monoclinic Ca$_{2}$TeO$_{5}$ (100) (space group C2/c, no. 15), Ca-terminated, with 2 O beneath
functional: r²SCAN
outer atoms move out from slab middle (Ca): -0.23 Å

B32 InNa (111), Na-terminated, with In beneath
functional: r²SCAN
outer atoms move out from slab middle (Na): 0.36 Å

chalcopyrite In$_{0.5}$Al$_{0.5}$As (110) (space group I$\bar{4}$2d, no. 122), As-terminated, with InAl beneath
functional: r2SCAN+rVV10
outer atoms move out from slab middle (As): 0.23 Å

orthorhombic Ga$_{3}$ZnTi$_{4}$ (102) (space group Fmmm, no. 69), Ga3ZnTi4-terminated, with Ga3ZnTi4 beneath
functional: r²SCAN
outer atoms move out from slab middle (Ga): 0.02 Å
outer atoms move out from slab middle (Ti): -0.02 Å
outer atoms move out from slab middle (Zn): -0.04 Å

rhombohedral Y$_{8}$C$_{3}$O (0001) (space group R$\bar{3}$m, no. 166), terminated by 4 Y, with C$_{3}$O beneath
functional: r2SCAN+rVV10
outer atoms move out from slab middle (Y): 0.00 Å

tetragonal Pd$_{2}$LaGe$_{2}$ (103) (space group I4/mmm, no. 139), Pd-terminated, with Ge beneath
functional: r²SCAN
outer atoms move out from slab middle (Pd): -0.40 Å

monoclinic Mo$_{2}$BaTeO$_{9}$ (001), O-terminated, with Te beneath
functional: r²SCAN
outer atoms move out from slab middle (O): 0.00 Å

orthorhombic ScCuBaTe$_{3}$ (130) (space group Cmcm, no. 63), Cu-terminated, with Ba beneath
functional: r2SCAN+rVV10
outer atoms move out from slab middle (Cu): -0.59 Å

GdNiP (space group P63/mmc), (0001) surface, ending in half a plane of Gd over NiP, pattern: 2 of 2 that end so
functional: r²SCAN
outer atoms move out from slab middle (Gd): -0.30 Å

TaRu3 (space group R-3m), (10-11) surface, ending in half a plane of Ru over 2 Ru and TaRu
functional: r²SCAN
outer atoms move out from slab middle (Ru): -0.17 Å

orthorhombic In$_{11}$Ni$_{6}$Pr$_{5}$ (010) (space group Cmmm, no. 65), In-terminated, with 2 Pr beneath
functional: r²SCAN
outer atoms move out from slab middle (In): -0.23 Å

orthorhombic tungstia (010) (space group Pbcm, no. 57), O-terminated, with W beneath
functional: r²SCAN
outer atoms move out from slab middle (O): 0.17 Å

orthorhombic NiZrSi (001) (space group Pnma, no. 62), Ni-terminated, with Si beneath
functional: r²SCAN
outer atoms move out from slab middle (Ni): -0.32 Å

rock salt lead monoselenide (210), PbSe-terminated, with PbSe beneath
functional: r2SCAN+rVV10
outer atoms move out from slab middle (Pb): -0.24 Å
outer atoms move out from slab middle (Se): -0.12 Å

ottemannite ditin trisulfide (001), S-terminated, with Sn beneath
functional: r2SCAN+rVV10
outer atoms move out from slab middle (S): 0.01 Å

Bi (space group Im-3m), (100) surface, ending in Bi over Bi
functional: r2SCAN+rVV10
outer atoms move out from slab middle (Bi): -0.07 Å

β-cuprous thiocyanate (21$\bar{3}$0) (space group P6$_{3}$mc, no. 186), CuSCN-terminated, with CuSCN beneath
functional: r²SCAN
outer atoms move out from slab middle (Cu): -0.76 Å
outer atoms move out from slab middle (C): -0.17 Å
outer atoms move out from slab middle (N): -0.37 Å
outer atoms move out from slab middle (S): 0.17 Å

tetragonal caesium tin iodide (100) (space group P4/mbm, no. 127), I-terminated, with CsSnI beneath
functional: r2SCAN+rVV10
outer atoms move out from slab middle (I): -0.09 Å

orthorhombic SnFeAg$_{2}$Se$_{4}$ (110) (space group Pmn2$_{1}$, no. 31), FeSe-terminated, with Se beneath
functional: r2SCAN+rVV10
outer atoms move out from slab middle (Se): 0.07 Å
outer atoms move out from slab middle (Fe): -0.91 Å

Sr2RhRuO6 (space group R-3), (10-14) surface, ending in half a plane of O over half a plane of O and Sr2RhRuO2
functional: r²SCAN
outer atoms move out from slab middle (O): -0.22 Å

monoclinic HfYLa$_{2}$As$_{4}$ (111) (space group P2/m, no. 10), As-terminated, with La$_{2}$YHfAs$_{2}$ beneath
functional: r2SCAN+rVV10
outer atoms move out from slab middle (As): 0.00 Å

tetragonal Ca$_{2}$Sb (101) (space group I4/mmm, no. 139), terminated by half a layer of Ca, with Ca and Sb beneath
functional: r2SCAN+rVV10
outer atoms move out from slab middle (Ca): 0.25 Å

Ba2YInSe5 (space group Cmc21), (010) surface, ending in Se over InSe
functional: r2SCAN+rVV10
outer atoms move out from slab middle (Se): -0.04 Å

hexagonal Pt$_{7}$Ca$_{10}$Si$_{3}$ (10$\bar{1}$1) (space group P6$_{3}$/mcm, no. 193), terminated by half a layer of Pt, with Si, Ca, CaPt, Ca, Ca, Ca, Pt, PtSi, Pt, Ca, Ca, Ca, CaPt, Ca, Si, 2 Pt and Si beneath
functional: r²SCAN
outer atoms move out from slab middle (Pt): -0.42 Å

Sc4GeTe3 (space group I4/mmm), (101) surface, ending in half a plane of ScTe over Te
functional: r²SCAN
outer atoms move out from slab middle (Sc): -0.50 Å
outer atoms move out from slab middle (Te): 0.16 Å

zircon-type calcium chromate(VI), (110) facet, terminated by 2 O, with CaCr beneath
functional: r²SCAN
outer atoms move out from slab middle (O): 0.04 Å

monoclinic Ba$_{2}$Sb$_{2}$O$_{2}$Se$_{3}$ (001) (space group C2/m, no. 12), terminated by half a layer of Se, with Sb, Se and O beneath
functional: r2SCAN+rVV10
outer atoms move out from slab middle (Se): 0.00 Å

hexagonal AlPtU (10$\bar{1}$0) (space group P$\bar{6}$2m, no. 189), U-terminated, with Pt beneath
functional: r²SCAN
outer atoms move out from slab middle (U): -0.15 Å

hexagonal AuBaSb (10$\bar{1}$0) (space group P6$_{3}$/mmc, no. 194), terminated by half a layer of Ba, with AuSb beneath
functional: r2SCAN+rVV10
outer atoms move out from slab middle (Ba): -0.23 Å

Hf4ZrN5 (space group I4/m), (310) surface, ending in Hf4ZrN5 over Hf4ZrN5
functional: r²SCAN
outer atoms move out from slab middle (N): 0.08 Å
outer atoms move out from slab middle (Hf): -0.13 Å
outer atoms move out from slab middle (Zr): -0.11 Å

BaSbO2Cl (space group Cmcm), (110) surface, ending in Ba over Cl
functional: r²SCAN
outer atoms move out from slab middle (Ba): -0.31 Å

monoclinic Zn$_{13}$Co (110) (space group C2/m, no. 12), Zn-terminated, with 2 Zn beneath
functional: r²SCAN
outer atoms move out from slab middle (Zn): 0.06 Å